Calculated properties

Crystal  Case  Method  Remark  ⁶⁷Zn quadrupole coupling constant (C_Q) [MHz]
amorphous InGaZnO4  Zn atom (bonded to 4 O at 1.89 to 2.01 Å) (the higher in coupling of 2 such), defect-free, quenched sample 6  LAK on r2SCAN geometries  such values missed their lab check; a learned potential made the glass  29.3